Task: estimate the r2SCAN+U+rVV10 result for rubidium cobalt ruthenium chloride (RbCoRuCl6) in C2, #5.
Answer: electric field gradient V_zz at Rb -4.15 ×10²¹ V/m², rubidium electric field gradient (EFG) asymmetry parameter 0.00, modulus of the rubidium nuclear quadrupole coupling e²Qq/h 13.4 MHz, highest nuclear quadrupole resonance frequency of rubidium 6.69 MHz, electric field gradient V_zz at Co 8.09 ×10²¹ V/m² and cobalt electric field gradient (EFG) asymmetry parameter 0.26

Q: What does r2SCAN meta-GGA give for intermetallic CaLa3Ni8 in R3m, #160?
A: The electric field gradient V_zz at Ca is -0.15 ×10²¹ V/m², the calcium electric field gradient (EFG) asymmetry parameter is 0.00, the modulus of the calcium nuclear quadrupole coupling e²Qq/h is 0.150 MHz and the highest nuclear quadrupole resonance frequency of calcium is 0.032 MHz.

Q: What does r2SCAN meta-GGA give for silver hexacyanoferrate(III) in P-31m, #162?
A: The electric field gradient V_zz at Ag is -25.5 ×10²¹ V/m², the silver electric field gradient (EFG) asymmetry parameter is 0.09, the electric field gradient V_zz at Fe is 11.3 ×10²¹ V/m², the iron electric field gradient (EFG) asymmetry parameter is 0.58, the electric field gradient V_zz at C is -5.63 ×10²¹ V/m² and the carbon electric field gradient (EFG) asymmetry parameter is 0.01.

Q: What does r2SCAN meta-GGA give for lanthanum magnesium gallium nitride (La2MgGaN) in P4/mmm, #123?
A: The electric field gradient V_zz at N is 4.00 ×10²¹ V/m², the nitrogen electric field gradient (EFG) asymmetry parameter is 0.00, the modulus of the nitrogen nuclear quadrupole coupling e²Qq/h is 1.98 MHz and the highest nuclear quadrupole resonance frequency of nitrogen is 1.48 MHz.